Computed values

According to r2SCAN+rVV10 with HSE06 band edges, Zr at the Al position (Zr_Al) in ordered AlSb0.5As0.5 (space group P-4m2, tetragonal) (ordered alloy, chemical potentials referenced to the elemental phases) (remark: not checked against measurements) has a formation energy with Fermi level in mid gap of 0.64 eV and a most stable charge with Fermi level in mid gap of 1 e.

According to r2SCAN, a substrate-free layer, 0.49 nm thick, parallel to the (100) plane of PtAl2 (platinum dialuminide) (space group Fm-3m, cubic) (3 atomic planes, both outermost planes Al, [011] transport at 300 K) (remark: not checked against measurements) has a ballistic conductance per width of 4.44 G₀/nm, a ballistic conductance per cross-sectional area of 0.699 ×10¹⁵ S/m², a ratio to the bulk's ballistic conductance per area of 0.786 and a ratio to the bulk's conductivity (at the same constant relaxation time) of 0.732.

At the HSE06 level, the Sr–Sr complex (Sr_Hf–Sr_Hf) in ferroelectric orthorhombic hafnium(IV) oxide (-1 charge state, S = 1/2, symmetry close to C1) (remark: the electron may be partly the host's own) shows a net spin on all the Hf atoms of -0.02 electrons, a net spin on all the O atoms of 0.99 electrons and a net spin on all the Sr atoms of 0.02 electrons.

According to RPBE, C diffusion along the Σ17 (530)[001] symmetric tilt grain boundary in bcc Mo (remark: the same calculation in r2SCAN missed its lab check) has a migration barrier of the interstitial C (along [001]) of 1.72 eV and a migration barrier of the interstitial C (along [3-50]) of 1.72 eV.

According to HSE06 on r2SCAN geometries, an O atom (bonded to 1 In, 1 Ga and 1 Zn; 3.31 Å from the defect) at interstitial H (charge -1; as a hydroxyl; nearest metals Ga at 2.3 Å, Ga at 2.4 Å, In at 2.5 Å, Ga at 2.6 Å and In at 2.9 Å) in amorphous In-Ga-Zn-O (In:Ga:Zn = 1:2:1) (remark: such values missed their lab check; a learned potential made the glass; metals trap two of the electrons, and in HSE06 such forms are almost never as stable as charge +1; includes a lasting rearrangement of the glass) has a quadrupole coupling C_Q of ¹⁷O of 5.12 MHz.

At the transition-state theory on ωB97M-V//r2SCAN+rVV10 level, the etch step (*N)2(*NH)SiF + HF(g) + H2O(g) → (*N)2SiF2···*NH2 + H2O(g) (HF adding across the Si-N back bond (to *NH), with H2O as the proton's relay) on NH2/NH-terminated β-Si3N4(0001) (6.0 and 6.0 nm⁻², respectively) (cell area 1.50 nm²) (remark: r2SCAN+rVV10 missed its lab check on barriers; a lower path may exist) shows a log10 of the rate constant of crossing the barrier in s⁻¹ (from the adsorbed state, 25 °C) of -13.2, a log10 of the rate constant of crossing the barrier in s⁻¹ (from the adsorbed state, 250 °C) of -2.2 and a log10 of the rate constant of crossing the barrier in s⁻¹ (from the adsorbed state, 600 °C) of 3.6.

At the r2SCAN level, Bi diffusing by the vacancy mechanism in NbN (niobium(III) nitride) (space group P-6m2, hexagonal) (substitutional on the Nb site, paired with V_Nb) shows a Bader charge of Bi (at the transition state) of 1.05 e, a magnetic moment of Bi (at the transition state) of 0.01 μB, a relaxation volume (at the transition state) of 6.9 Å³, a shortest Bi-N distance (at the transition state) of 2.30 Å and a shortest Bi-Nb distance (at the transition state) of 2.85 Å.

At the RPBE//rev-vdW-DF2 level, the reaction Rh(acac)(cod)* → Rh(CH3C(O)CHC(CH2)O)(cod)* + H* on Rh(111) precovered with 5.7 CO per nm² (1.57 nm² cell, acac: acetylacetonate, cod: 1,5-cyclooctadiene) (remark: the reactant is unbound in this method, so this means little) shows an activation barrier from the adsorbed reactant of 0.61 eV.

At the HSE06 level, vacancy-mediated Ga diffusion on the Al sublattice in zinc blende aluminium arsenide (path: the lowest for long-range travel, charge -3) (remark: not checked against measurements) shows a migration barrier of 1.90 eV.

At the G0W0@ωB97X-D3(BJ)//ωB97X-D3(BJ) level, gaseous GaMePh (name: methyl(phenyl)gallium) (remark: not checked against measurements) shows a binding energy of occupied level 13 (counted from the highest, with levels of like energy grouped) of 17.1 eV, a binding energy of occupied level 14 (counted from the highest, with levels of like energy grouped) of 19.3 eV, a binding energy of occupied level 15 (counted from the highest, with levels of like energy grouped) of 21.9 eV, a binding energy of occupied level 16 (counted from the highest, with levels of like energy grouped) of 23.2 eV, a binding energy of occupied level 17 (counted from the highest, with levels of like energy grouped) of 23.4 eV and a binding energy of occupied level 18 (counted from the highest, with levels of like energy grouped) of 25.6 eV.

According to HSE06, the vacancy–N complex (Va_Al–N_O) in θ-aluminum(III) oxide (charge -3, spin 1/2, on the Al site with 4 O at a mean 1.77 Å and the O site with 3 Al at a mean 1.83 Å, about Cs symmetry, nucleus: O with 4 Al at 1.78 to 2.06 Å, 2.56 Å from the atom with the most spin) has a principal ¹⁷O hyperfine value (smallest in size) of -9.00 MHz, a principal ¹⁷O hyperfine value (middle in size) of -9.06 MHz, a principal ¹⁷O hyperfine value (largest in size) of -19.2 MHz and a core-polarization part of the isotropic ¹⁷O hyperfine coupling of 2.16 MHz.

At the r2SCAN+rVV10 level, t-ZrO2:Tb (P42/nmc) with 18.8% Tb on the cation sublattice and 4.69% charge-compensating V_O on the O sublattice (zero external stress, random alloy modelled by one Zr26Tb6O61 SQS) (remark: the tetragonal cell is distorted, and is tetragonal only on average; nearer to cubic than to tetragonal) shows a mean Born effective charge of Tb of 4.03 e, a mean Born effective charge of Zr of 5.37 e and a mean Born effective charge of O of -2.68 e.

According to DD-PBE0 on HSE06 geometries, the N–C complex (N_O–C_O) in monoclinic zirconium(IV) oxide (charge 0, spin 1/2, on the O site with 4 Zr at a mean 2.21 Å and the O site with 3 Zr at a mean 2.09 Å, about C1 symmetry, nucleus: Zr with 5 O at 2.05 to 2.20 Å, 1 N at 2.11 Å and 1 C at 2.17 Å, 2.11 Å from the atom with the most spin) (remark: this charge is never the stable one; the isotropic part lacks core polarization) has an axial ⁹¹Zr hyperfine coupling b (A∥ = a + 2b) of 0.72 MHz.

According to r2SCAN, an extra W atom in phosphosilicate glass with one P to eight Si (charge 0, mean over cells' lowest sites) (remark: this method missed its lab check; the glass is a bond-switching model) has a distance from W to its nearest atom of 1.70 Å.

According to a mean-field microkinetic model on r2SCAN+rVV10//rev-vdW-DF2 (worse than guessing on published processes), thermal-mode ALD Ru on Ru(10-11) (precursor: Ru(CH2C(CH3)C(CH3)CH2)(CO)3, co-reactant: NH3) (doses: 10 Pa for 2 s then 100 Pa for 10 s, with 5 s purges, dmbd: 2,3-dimethylbutadiene) (remark: this model missed its lab check; the precursor already loosens a ligand as it lands; the model has no sink for the precursor's carbon, so any that stays limits growth) has a lowest temperature of the ALD window (scanned from 50 to 400 °C) of 400 °C.

According to rev-vdW-DF2//r2SCAN+rVV10, α-quartz SiO2(0001) terminated by 9.7 geminal silanols per nm², after OH → Cl exchange of 9.7 per nm² (cell area 1.44 nm²) (remark: a rebuilt layer, which a real surface needn't reach) has a shift of the vacuum level from the unmodified surface (against the potential deep in the slab) of 0.41 eV.